crystal; symmetry; theory; result
cubic Pd3Zr; Pm-3m; r²SCAN; "mean Bader charge (Zr) 1.80 e; mean Bader charge (Pd) -0.60 e"
Gd2W2O9; P21/c; r²SCAN; "mean Bader charge (Gd) 2.26 e; mean Bader charge (W) 3.11 e; mean Bader charge (O) -1.19 e"
PtTe2Br; C2/m; r²SCAN+rVV10; "mean Bader charge (Pt) -0.54 e; mean Bader charge (Te) 0.51 e; mean Bader charge (Br) -0.48 e"
CuPt-ordered In2AsP; R3m; r²SCAN+rVV10; "mean Bader charge (In) 0.90 e; mean Bader charge (As) -0.85 e; mean Bader charge (P) -0.95 e"